Simulation summary

Measurements on Cd1 S1 (P63mc) find an electron affinity of 4.5 eV (n-type). With PBEsol, we obtain for the (11-20) surface of Cd1 S1 (R3m, rhombohedral) (10.3 Å film) an electron affinity of 4.37 eV.
With HSE06, we obtain for the (11-20) surface of H1 Rb1 S1 (R3m, rhombohedral) (12.9 Å film) an electron affinity of 1.39 eV.